First-principles data

compound & system & functional & remark & mean ICOBI per F–Mo bond, added F with 1 Mo neighbors \\
\hline
initially clean α-MoO$_3$(010) after 1:2 replacement of oxygen by fluorine (3.1 O nm⁻² replaced) & A = 1.29 nm² per surface cell & r²SCAN+rVV10 & from a provisional projection; the slab may be too thin & 0.70 \\